Simulation summary

- NaTbGeO4 [Pnma], at 600 K: DFT-r2SCAN median phonon mean free path for heat conduction 14 nm, median group speed of heat-conducting phonon modes 2.6 km/s, thermal-conductivity-weighted median phonon lifetime 5.3 ps
- ZnAlPS [R3m, no. 160], at 300 K: DFT-r2SCAN median phonon mean free path for heat conduction 160 nm, median group speed of heat-conducting phonon modes 3.3 km/s, thermal-conductivity-weighted median phonon lifetime 45 ps